Crystal & System & Method & Remark & Result \\
\hline
reaction of WCl5 with H2O2 to form W(OOH)Cl4 and HCl in the gas phase & - & CCSD(T)//ωB97X-D3(BJ) & the same calculation in ωB97M-V missed its lab check on transition metals' reaction enthalpies; strong spin-orbit coupling is left out & reaction enthalpy at 298 K -31.2 kJ/mol \\
gas-phase reaction SiH(CH3)2(N(CH3)2) + H2 = SiH2(CH3)(N(CH3)2) + CH4 & - & CCSD(T)//ωB97X-D3(BJ) & - & reaction enthalpy at 298 K -10.7 kJ/mol \\
vapor-phase protolysis SnCl2 + CH3CH(CH3)OH -> Sn(CH3CH(CH3)O)Cl + HCl & - & PW6B95-D3(BJ)//ωB97X-D3(BJ) & - & reaction enthalpy at 298 K 50.7 kJ/mol \\
gas-phase ligand exchange Ni(acac)2 + SiH(CH3)3 → NiH(acac) + Si(CH3)3(OC(CH3)(CHC(CH3)(O))) & acac: acetylacetonate & ωB97M-V//ωB97X-D3(BJ) & not checked against measurements; a ground state's spin is unsure & reaction enthalpy at 298 K 114.5 kJ/mol; Gibbs energy of reaction at 100 °C and 1 bar 103.6 kJ/mol; Gibbs energy of reaction at 200 °C and 1 bar 100.7 kJ/mol; Gibbs energy of reaction at 300 °C and 1 bar 97.7 kJ/mol; Gibbs energy of reaction at 400 °C and 1 bar 94.6 kJ/mol \\
gas-phase protolysis Co(Me-amd)2 + HI → Co(Me-amd)I + HMe-amd & HMe-amd: N,N'-dimethylacetamidine, Me-amd: N,N'-dimethylacetamidinate & PBE0-D3(BJ)//ωB97X-D3(BJ) & the same calculation in ωB97M-V missed its lab check on transition metals' reaction enthalpies & reaction enthalpy at 298 K -58.3 kJ/mol \\
gas-phase reaction Mo(MeCp)(CO)(NO) + Si(OH)(OSiH3)3 → MoH(OSi(OSiH3)3)(MeCp)(CO)(NO) & second reactant: a molecular model of a lone silanol; surface modeled: silica & PBE0-D3(BJ)//ωB97X-D3(BJ) & not checked against measurements; the path may end in a higher isomer of the product & reaction enthalpy at 298 K -117.9 kJ/mol \\
gas-phase abstraction Rh(EtCp)(CO)2 + O → Rh(cyclo[C(CH2CH2)CHCHCHCH])(CO)2 + OH & - & PW6B95-D3(BJ)//ωB97X-D3(BJ) & the same calculation in ωB97M-V missed its lab check on transition metals' reaction enthalpies & reaction enthalpy at 298 K -5.4 kJ/mol \\
the gas-phase protolysis In(CH3)2(OH) + H2O → In(CH3)(OH)2 + CH4 & - & PBE0-D3(BJ)//ωB97X-D3(BJ) & - & reaction enthalpy at 298 K -49.6 kJ/mol \\